Q: What does r2SCAN give for the (010) ZrVSe4 surface in Pc, monoclinic (d_slab = 6.3 Å)?
A: The ionization potential is 5.66 eV.

Q: What does PBEsol give for a two-dimensional crystal of HfSnS4 in C2/m, monoclinic (2L)?
A: The ionization potential is 6.65 eV.